Calculations on ZrO2:N in the monoclinic P21/c phase, N on 3.12% of the anion sublattice, compensating V_O on 1.56% of sites (in-plane lattice fixed to that of the (111)-oriented polar phase under +2% biaxial strain, own lowest-energy orientation, Zr32O61N2 supercell) with DFT (LDA) (remark: not checked against measurements) yield a smallest pseudocubic lattice constant of 4.932 Å, a pseudocubic lattice parameter b_pc, with a_pc ≤ b_pc ≤ c_pc of 5.084 Å and a longest pseudocubic axis of 5.297 Å.
With r2SCAN+rVV10, we obtain for antipolar orthorhombic (Pbca) HfO2 with Zr on 50% of the cation sites, with the dopants filling adjacent cation planes in turn, normal to the polar phase's a axis (σ = 0, Hf16Zr16O64 supercell) a smallest pseudocubic lattice constant of 5.011 Å, a pseudocubic lattice parameter b_pc, with a_pc ≤ b_pc ≤ c_pc of 5.065 Å and a longest pseudocubic axis of 5.240 Å.
Calculations on polar orthorhombic (Pca21) ZrO2 with Ge on 6.25% of the cation sites (clamped to the polar phase's (111) plane at +1% biaxial strain, in its own lowest orientation, one quasi-random Zr30Ge2O64 cell) with DFT (LDA) (remark: not checked against measurements) yield a smallest pseudocubic lattice constant of 5.006 Å, a pseudocubic lattice parameter b_pc, with a_pc ≤ b_pc ≤ c_pc of 5.025 Å and a longest pseudocubic axis of 5.259 Å.
With DFT-HSE06, we obtain for Tm-substituted m-phase ZrO2 (P21/c) with a Tm cation fraction of 18.8% and a compensating O-vacancy fraction of 4.69% (cell and ions relaxed to zero stress, single Zr26Tm6O61 SQS cell) (remark: not checked against measurements; the monoclinic phase is strongly distorted) a smallest pseudocubic lattice constant of 5.202 Å, a pseudocubic lattice parameter b_pc, with a_pc ≤ b_pc ≤ c_pc of 5.206 Å and a longest pseudocubic axis of 5.337 Å.